Calculated properties

* La3Ir2 (R-3): r²SCAN elastic constant C11 87.7 GPa, elastic constant C12 61.2 GPa, elastic constant C13 58.3 GPa, elastic constant C33 83.5 GPa, elastic constant C44 17.5 GPa, elastic constant C14 -1.9 GPa
* Sr8Pt2Au (C2/m): r²SCAN elastic constant C11 38.4 GPa, elastic constant C12 21.5 GPa, elastic constant C13 15.3 GPa, elastic constant C22 37.0 GPa, elastic constant C23 13.0 GPa, elastic constant C33 34.9 GPa